Relaxed structures from a DFT study of the reaction CH3C(O)CC(CH3)O* → CH3CCC(CH3)O* + O* on Al/Rh-terminated RhAl(110) precovered with 5.9 O per nm²

They can include metastable forms and reference structures, such as a clean host or a free molecule. Learned potentials proposed many of the starting structures, and made any amorphous part.

A slab (Al32O6Rh32), relaxed in rev-vdW-DF2 with the first 32 atoms held:
70
Lattice="10.3569 0 0 -3.4523 9.7646 0 0 0 25" pbc="T T F"
Rh 0.863 1.221 6
Al 3.452 1.221 6
Rh 6.042 1.221 6
Al 8.631 1.221 6
Al 0 3.662 6
Rh 2.589 3.662 6
Al 5.178 3.662 6
Rh 7.768 3.662 6
Rh -0.863 6.103 6
Al 1.726 6.103 6
Rh 4.315 6.103 6
Al 6.905 6.103 6
Al -1.726 8.544 6
Rh 0.863 8.544 6
Al 3.452 8.544 6
Rh 6.042 8.544 6
Al 0 0 8.114
Rh 2.589 0 8.114
Al 5.178 0 8.114
Rh 7.768 0 8.114
Rh -0.863 2.441 8.114
Al 1.726 2.441 8.114
Rh 4.315 2.441 8.114
Al 6.905 2.441 8.114
Al -1.726 4.882 8.114
Rh 0.863 4.882 8.114
Al 3.452 4.882 8.114
Rh 6.042 4.882 8.114
Rh -2.589 7.324 8.114
Al 0 7.324 8.114
Rh 2.589 7.324 8.114
Al 5.179 7.324 8.114
Rh 0.863 1.216 10.21
Al 3.463 1.228 10.217
Rh 6.038 1.217 10.16
Al 8.651 1.206 10.222
Rh 2.602 3.65 10.236
Al 0.028 3.65 10.21
Al 5.178 3.662 10.233
Rh 7.771 3.666 10.16
Rh -0.871 6.117 10.183
Al 1.751 6.086 10.221
Rh 4.331 6.094 10.235
Al 6.901 6.091 10.217
Al -1.717 8.538 10.201
Rh 0.846 8.546 10.185
Al 3.472 8.522 10.21
Rh 6.046 8.546 10.212
Rh 2.552 0.02 12.136
Rh 7.739 7.351 12.135
Rh 7.653 0.06 12.187
Rh 4.434 2.347 12.202
Rh 9.398 2.53 12.188
Rh 6.171 4.801 12.201
Rh 0.856 4.879 12.165
Rh 2.594 7.332 12.165
Al 6.909 2.438 12.381
Al 5.142 0.001 12.487
Al -1.738 4.915 12.484
Al -0.041 7.36 12.615
Al 10.232 0.084 12.705
Al 1.702 2.553 12.748
Al 3.404 4.918 12.794
Al 5.07 7.312 12.756
O 1.158 1.033 13.514
O -0.68 5.943 13.502
O 6.325 8.325 13.523
O 1.087 8.423 13.51
O 3.075 3.342 13.575
O 4.783 5.75 13.575
